DFT results

## ZrAl2Si [I4/mmm]
DFT-HSE06 results
bulk modulus: 120 GPa

## GeHfO3 [R3m]
DFT-PBEsol results
bulk modulus: 125 GPa

## Ba2Sc2Si2O [I4/mmm]
SevenNet-l3i5 (machine-learned potential) results
bulk modulus: 34 GPa

## RhCu4 [I4/m]
DFT-PBEsol results
bulk modulus: 189 GPa

## ScAl4As5 [I-4]
DFT-PBEsol results
bulk modulus: 68 GPa

## InGa2Al2As5 [I-4m2]
DFT-r2SCAN results
bulk modulus: 71 GPa

## ZrMoSi [P-62m]
DFT-PBEsol results
bulk modulus: 188 GPa

## Ag2CdHfSe2Te2 [Fmm2]
PET-OMAD-S (machine-learned potential) results
bulk modulus: 48 GPa

## MgZrGa2 [P4/mmm]
PET-OMAD-S (machine-learned potential) results
bulk modulus: 78 GPa

## TiFe3CoAu [R3m]
EAM (force field) results
bulk modulus: 187 GPa

## CsRhF6 [R-3]
DFT-PBEsol results
bulk modulus: 10 GPa

## Au3Ag2In [P-6m2]
HSE12s results
bulk modulus: 95 GPa